Computed values

Task: estimate the r2SCAN meta-GGA result for interstitial W in zinc-blende CdS (F-43m).
Answer: dNN(W–S) at q = +4 2.33 Å, dNN(W–S) at q = +2 2.32 Å and dNN(W–S) at q = +1 2.37 Å

Q: What does HSE06 hybrid DFT give for W at the Hf position (W_Hf) in CdI2-type HfS₂?
A: The dNN(W–S) at q = -1 is 2.50 Å and the off-center displacement of W (charge state -1) is 0.00 Å.